MACE-MPA-0 (machine-learned potential) predicts that Rb<sub>3</sub>SbTe<sub>3</sub> (R3m, no. 160) has a bulk modulus K of 10 GPa. PBEsol gives BaGa<sub>2</sub>LuPd<sub>2</sub> (P-3m1, no. 164) a bulk modulus K of 66 GPa.